With r2SCAN+rVV10, we obtain for a (110) superlattice of perovskite SrTiO3 and SrHfO3 (3 and 1 cation planes in turn, stress-free, space group P21) (remark: not checked against measurements) a maximum O displacement from the ideal position of 0.40 Å.